Computed values

Formula, Symmetry, System, Functional, Result
ZnAl3, C2/m, "In substituting for Zn, 1 in 9", DFT-HSE06, density of states within about 0.4 eV of the Fermi level 0.332 states/eV per atom
Cu₂VS₄, -, free-standing 2D crystal, DFT-r2SCAN, density of states within about 0.4 eV of the Fermi level 0.525 states/eV per atom; spin polarisation near the Fermi level -36.44 %; largest spin moment on one atom 0.180 μB
D022 NbAl₃, -, "point defect Na_{Al} (site 2 of 2), Na doping level: 3.7%", DFT-HSE06, density of states within about 0.4 eV of the Fermi level 0.236 states/eV per atom
Zr₃Ge₂, "P4/mbm, no. 127", "point defect Nb_{Zr} (4-fold site), on 1 of 18 sublattice sites", HSE03, density of states within about 0.4 eV of the Fermi level 0.593 states/eV per atom
UPd₅Al₂, "I4/mmm, no. 139", -, DFT-PBEsol, density of states within about 0.4 eV of the Fermi level 0.991 states/eV per atom; spin polarisation near the Fermi level 74.77 %; largest spin moment on one atom 1.914 μB
AuCu5Zn2, Pbam, -, DFT-r2SCAN, density of states within about 0.4 eV of the Fermi level 0.278 states/eV per atom
NbMo₄Pt₂Cu, "P4̄m2, no. 115", "point defect Mn_{Cu}, on 1 of 4 sublattice sites", r2SCAN+rVV10, density of states within about 0.4 eV of the Fermi level 0.757 states/eV per atom; spin polarisation near the Fermi level -1.81 %; net spin moment of the cell 3.102 μB; largest spin moment on one atom 3.202 μB
FeCo₂Pt, "P4/mmm, no. 123", "point defect Pd_{Co}, on 1 of 16 sublattice sites", vdW-DF-cx, density of states within about 0.4 eV of the Fermi level 1.054 states/eV per atom; spin polarisation near the Fermi level -35.31 %; net spin moment of the cell 49.24 μB; largest spin moment on one atom 2.820 μB